Computed values

Crystal, Symmetry, Functional, Remark, Energy relative to the I41/a phase [meV atom⁻¹]
tetragonal barium molybdate, "I4_1/amd, no. 141", LDA, -, 45.43
orthorhombic lead tungstate, "Cmcm, no. 63", r²SCAN, doubtful: two programs disagree under PBEsol, 67.72
monoclinic yttrium niobate, "C2/m, no. 12", GGA-PBEsol, -, 91.72